Calculated properties

Compound & Method & Remark & log10 of the rate constant of the forward reaction in s⁻¹ at 200 °C & log10 of the rate constant of the forward reaction in s⁻¹ at 300 °C & log10 of the rate constant of the forward reaction in s⁻¹ at 400 °C & lg(k_rev/s⁻¹) at 300 °C, site-normalised, unit coverages \\
\hline
reaction Hf(CH3)Cp2* → HfCp2* + CH3* on Si-terminated HfSi(210) (axes b < c < a) & harmonic transition-state theory on rev-vdW-DF2 & this method missed its lab check on barriers & 2.6 & 4.5 & 5.8 & 11.4 \\